{"formula": "SrNbO2N", "sg": "P42/mcm", "xc": "r2SCAN", "heat of formation [eV per atom]": -2.48}
{"formula": "K3Pb2CeSe6", "sg": "C2/m", "xc": "r2SCAN+rVV10", "heat of formation [eV per atom]": -1.26}
{"formula": "MnCoIrGa", "sg": "F-43m", "xc": "r2SCAN", "heat of formation [eV per atom]": -0.41}
{"formula": "Hg", "sg": "Cmmm", "xc": "r2SCAN", "heat of formation [eV per atom]": -0.01}
{"formula": "Cr2NiIr8", "sg": "C2/m", "xc": "r2SCAN", "heat of formation [eV per atom]": -0.11}
{"formula": "BaCaF5", "sg": "Pmmm", "xc": "r2SCAN", "heat of formation [eV per atom]": -3.56}
{"formula": "Y4Mg3Co2", "sg": "P2/m", "xc": "r2SCAN", "heat of formation [eV per atom]": -0.10}
{"formula": "HfNb3", "sg": "Cmcm", "xc": "r2SCAN", "heat of formation [eV per atom]": 0.06}